{"compound": "alpha-quartz SiO2", "space_group": "P3221", "system": "Mg on Si's site next to S on O's site, charge -2", "method": "DFT-r2SCAN", "Bader charge of O (mean over 2 atoms 2.4 Å from the defect's centre) [e]": -1.58, "Bader charge of O (one atom 2.6 Å from the defect's centre) [e]": -1.59, "Bader charge of Si (one atom 2.6 Å from the defect's centre) [e]": 3.08, "Bader charge of Si (one atom 3.1 Å from the defect's centre) [e]": 3.20, "Bader charge of O (one atom 3.2 Å from the defect's centre) [e]": -1.62, "Bader charge of O (one atom 3.3 Å from the defect's centre) [e]": -1.62}